ThZnGa (P-6m2, no. 187); r2SCAN meta-GGA; magnetic moment 0.00 μB/atom
SrAl2S4 (I422, no. 97); HSE06 hybrid DFT; calculated direct band gap 5.00 eV